According to PBEsol ΔSCF on r2SCAN+rVV10 geometries, a surface Al atom (bonded to 3 O, and to C of the adsorbate; 0.6 Å above the adsorbate-free surface's top heavy atom; one of 2 alike) beside reacted AlMe3 (split into CH3Al (on O) and 2 × CH3 (on Al)) on clean (0001) face of Al2O3 in the alpha phase (θ = 0.73 nm⁻²) (remark: its lab check passed, but had no case like this; other products may be lower) has an Al 2p3/2 binding energy shift relative to the substrate peak of -0.96 eV.

At the scalar-relativistic r2SCAN level, a neutral Mg atom interacting with a neutral Ti atom in vacuum (lowest-energy electronic state found) shows an energy of the second-lowest electron configuration found relative to the lowest at r = 0.15 Å of 0.23 eV, an energy of the second-lowest electron configuration found relative to the lowest at r = 0.2 Å of 0.58 eV, an energy of the second-lowest electron configuration found relative to the lowest at r = 0.25 Å of 0.14 eV, an energy of the second-lowest electron configuration found relative to the lowest at r = 0.3 Å of 0.38 eV, an energy of the second-lowest electron configuration found relative to the lowest at r = 0.35 Å of 0.97 eV and an energy of the second-lowest electron configuration found relative to the lowest at r = 0.8 Å of 0.57 eV.

According to r2SCAN+rVV10, Al,Ta-codoped polar orthorhombic HfO2 (Pca2₁) with 12.5% Al and 12.5% Ta on the cation sites (unstressed, one Hf24Al4Ta4O64 SQS, uniform polarization inversion, SA-type oxygen displacement across the cation planes, Pbcm structure on the path) has a volume per cation site at the transition state of 31.40 Å³ and a computed band gap (at the transition state) of 3.86 eV.

At the r2SCAN+rVV10 level, near-interface regular Ga–O bond, a-HfO2 on a-InGa3Zn2O8 (2.2 Å into the amorphous InGa3Zn2O8 from interface 1, total charge 0, reaction: Ga-O + H2 → Ga-H + H-O) (remark: one path at one site in one model; the bonds that change differ from those named; not checked against measurements) shows a forward activation energy of 1.38 eV, a reverse barrier of 1.39 eV and an EFS − EIS of -0.01 eV.

At the RPBE + dilute-defect thermodynamics level, Si1 Ti1 (#62) (0.2 at% Si above stoichiometry) (remark: the same calculation in r2SCAN missed its lab check on diffusion in compounds; a lower path may exist) shows an apparent c-axis diffusion activation energy at 300 °C, Si antisite–vacancy complex mechanism, formation plus migration of 2.84 eV and an apparent c-axis diffusion activation energy at 300 °C, Ti antisite–vacancy complex mechanism, formation plus migration of 12.14 eV.

According to PBE0-D3(BJ)/SMD//B3LYP-D4, the aqueous cleavage of the Sn-O bond of Sn(OH)3-OSn(OH)3 (a cluster model of SnO2) by H2PO4⁻ (3 further explicit waters, etchant at 1 mol/L, a path on which the metal first binds the new group) (remark: this method missed its lab check; the change with temperature is unreliable; the metal has fewer neighbors than in many solids, so may react far more easily than its film; the metal may hold too few waters; ωB97M-V's barriers on metals are below measured ones; forms with a further bridge, which can be much lower, were left out) has a log10 of the per-bond transition state theory rate in s⁻¹ at 80 °C in 1 M etchant of 7.0 and a log10 of the per-bond transition state theory rate in s⁻¹ at 160 °C in 1 M etchant of 8.0.

According to ωB97M-V//ωB97X-D3(BJ), the gas-phase dissociation HfCl3(O2CH) → HfCl2(O2CH) + Cl (remark: not checked against measurements) has a BDE(0 K) of 5.18 eV.

According to r2SCAN + T-matrix and Boltzmann transport, Si on B's site in BN (F-43m) (charge +1, no free-carrier scattering, 1e20 defects/cm³) (remark: this method missed its lab check on dopants that give free carriers; the defect's scattering is probably a little low) has a κL (300 K, boundary MFP 20 nm) of 58.6 W/m-K, a κL (300 K, boundary MFP 100 nm) of 153 W/m-K and a κL (300 K, boundary MFP 1000 nm) of 312 W/m-K.